{"compound": "CdMg2Se2Te", "space_group": "Cmc21", "method": "DFT (r2SCAN)", "hole mass (harmonic mean over directions) [m_e]": 0.545}
{"compound": "cubic CrNi3S4", "space_group": "P-43m", "method": "DFT (PBEsol)", "density of states within about 0.2 eV of the Fermi level [states/eV per atom]": 1.097}
{"compound": "orthorhombic TiIrPtNi", "space_group": "Pmmm", "method": "hybrid DFT (HSE06)", "density of states within about 0.2 eV of the Fermi level [states/eV per atom]": 0.546, "mean Fermi velocity [10⁵ m/s]": 3.789, "shear modulus (Hill average) [GPa]": 136.5, "Young's modulus (Hill average) [GPa]": 350.0, "Poisson's ratio (Hill average)": 0.282, "longitudinal speed of sound in a polycrystal [km/s]": 5.444}
{"compound": "Sc2MnNbO7", "space_group": "Cm", "method": "HISS", "remark": "doubtful", "hole mass (harmonic mean over directions) [m_e]": 4.017}
{"compound": "tetragonal BaZn2GeGa", "space_group": "I4mm", "method": "vdW-DF3-opt2", "formation energy [eV per atom]": -0.42}
{"compound": "anti-CdI2-type dititanium oxide", "method": "DFT (r2SCAN)", "volume [Å³ per atom]": 12.1}
{"compound": "monoclinic Ni3NCl2I", "space_group": "Pm", "method": "PBEsol+SOC", "density of states within about 0.2 eV of the Fermi level [states/eV per atom]": 0.508, "largest spin moment on one atom [μB]": 0.803, "largest orbital moment on one atom, in size [μB]": 0.078}
{"compound": "tetragonal CaNi3B", "space_group": "P4mm", "method": "DFT (r2SCAN)", "formation energy [eV per atom]": -0.20}
{"compound": "monoclinic AuTe2S", "space_group": "Cm", "method": "rVV10", "volume [Å³ per atom]": 27.5}
{"compound": "tetragonal Ba2SeF2", "space_group": "I4/mmm", "method": "PET-MAD-S 1.6+D3(BJ) (machine-learned potential)", "bulk modulus [GPa]": 47}
{"compound": "NiAs-type TiAs", "space_group": "P63/mmc", "system": "+1.5% shear strain between [11-20] and [1-100]", "method": "HSE12s", "density of states within about 0.2 eV of the Fermi level [states/eV per atom]": 0.581, "mean Fermi velocity [10⁵ m/s]": 3.154}
{"compound": "monoclinic SrCa4CdSe6", "space_group": "C2/m", "system": "-1.2% biaxial strain in the (010) plane", "method": "r2SCAN+SOC", "theoretical band gap [eV]": 2.43}